According to HSE12s, V4Mo (P-1) has a volume per atom of 13.5 Å³ per atom.

At the PBEsol level, IrBa2 (P6_3mc) shows an elastic constant C33 of 8.82 GPa, an elastic constant C44 of 3.54 GPa, a polarization-averaged intraband plasma energy of 2.676 eV, an in-plane Drude plasma frequency of 2.536 eV, a Drude plasma frequency for light polarized along c of 2.936 eV and a ρ0λ averaged over transport directions of 28.02 10⁻¹⁶ Ω m².

At the PBEsol+DMFT level, Mn3Si (Fm-3m) (-3.6% uniaxial strain along [001]) shows a highest long-lived on-site d-electron moment in the paramagnetic (PM) phase of 2.133 μ_B and a maximum equal-time d-shell moment of 2.642 μ_B.

According to HISS, InV2 (I4/mmm) (uniaxially strained by -1.5% along [001]) has a volume per atom of 15.4 Å³ per atom.

At the r2SCAN level, Cd4La3CaSi4 (C2/m) shows a density of electronic states g(E) within roughly 0.4 eV on either side of the Fermi level of 0.523 states/eV per atom and an ω_max(Γ) of the simulation cell of 312.6 1/cm.

At the PBEsol level, MnFr2I2Cl4 (I4/mmm) (+1% equibiaxial strain in (001), other strain components zero) shows a minimum optical phonon frequency ω_min at the Γ point (imaginary modes negative) of 30.57 1/cm.

According to HSE03, Na2AgAuF8 (Fmmm) has a calculated E_gap of 2.70 eV.

At the PBEsol level, Al2Ag2La (I4/mmm) (uniaxially strained by +2% along [110]) shows a density of electronic states g(E) within roughly 0.2 eV on either side of the Fermi level of 0.610 states/eV per atom, an elastic strain energy of 1.546 meV/atom and a σ (uniaxial, tension positive) of 1.244 GPa.

According to optB88-vdW, SnYN2 (R-3m) (remark: without LO-TO splitting) has a highest-frequency Γ mode without LO–TO splitting of 447 1/cm.

At the PET-OMat-S (machine-learned potential) level, Mg3BN3 (P4/mmm) (input space group Pmmm, No. 47) shows a total energy with respect to the P4/mmm structure of 0.00 meV/atom.

According to PBEsol, AuLaOS (Cmme) (remark: doubtful) has a mean high-frequency relative permittivity of 9.011 and a n∞ (orientational average) of 3.002.

At the r²SCAN+D3(BJ) level, SnMg2GeO6 (R3) (remark: doubtful: it includes the strain energy of another functional's geometry) shows a ΔH_mix relative to MgGeO3 (R-3) and MgSnO3 (R-3) of 11.89 meV/atom.

At the vdW-DF-cx level, CuCa2Si (Fm-3m) shows a calculated E_gap of 0.00 eV.

At the r2SCAN level, MoPbF6 (R-3) (remark: doubtful: it relaxed to a cell whose proportions differ from the given one's by over 8%; without LO-TO splitting) shows a highest-frequency Γ mode without LO–TO splitting of 601 1/cm.

At the AM05 level, RuNb3 (Fm-3m) (at p = 10 GPa) (remark: without LO-TO splitting) shows a highest-frequency Γ mode without LO–TO splitting of 255 1/cm.

According to PBEsol, Ag2Cs2SeTe (P4mm) (constrained to the Cs2Na2SeTe lattice) has a calculated E_gap of 0.80 eV.

At the MS2 level, PdFe2Nb3 (P4/mmm) shows a total magnetic moment per atom of 0.40 μ_B/atom.

At the MACE-MPA-0 (machine-learned potential) level, AgTiHf (P4/nmm) shows a volume per atom of 19.0 Å³ per atom.

At the HLE17 level, Cs2ZrBr5I (I4mm) (remark: doubtful) shows a me* of 2.58 m0.

At the HSE06 level, ScYSrTe4 (P2/m) shows a calculated minimum direct band gap of 1.253 eV.

According to LDA, Pb3Se2Te (P-3m1) has a ΔEf of -0.47 eV per atom.

At the r2SCAN level, Mo2Ta2GeSi (P4mm) shows a ρ0 × λ (∥ c) of 23.28 10⁻¹⁶ Ω m².

At the r2SCAN level, GaCa4Sb (P4/mmm) shows a ΔEf of -0.72 eV per atom.

At the SevenNet-l3i5 (machine-learned potential) level, ScCuIn (P63/mmc) shows a ΔEf of -0.34 eV per atom.